First-principles data

compound & case & theory & remark & result \\
\hline
Al substitution for Si at the Si-terminated NiSi2(111) ∥ Ti-terminated TiN(111) CSL interface & 1 solute per 0.88 nm², 7:12 surface unit cell match, twist angle 10.9°, TiN strain -2.8% and -2.8% & PBEsol & not checked against measurements; an idealized interface, with no sites tried inside the TiN & lowest segregation energy, referenced to a substitutional site in bulk NiSi2 (negative values favour segregation) 0.18 eV \\
S substituting for Si at the coincidence interface of Si-terminated NiSi2(111) with O-terminated α-quartz SiO2(0001) & substituting on the most open Si site, one solute atom per 0.88 nm², matched at 7:4 surface cells, rotated by 19.1°, SiO2 strained by 2.4% and 2.4% & r2SCAN & not checked against measurements; an idealized interface, with no sites tried inside the SiO2; the partner has distorted & bulk-to-segregation-site energy difference for the solute, substitutional in bulk NiSi2 as reference (negative = exothermic segregation) -1.78 eV \\
Ru on the Ni site at the Σ11 (113)[1-10] symmetric tilt grain boundary in fluorite NiSi2 & A = 0.72 nm² per solute & r2SCAN & not checked against measurements & lowest segregation energy, referenced to a substitutional site in bulk NiSi2 (negative values favour segregation) -0.10 eV \\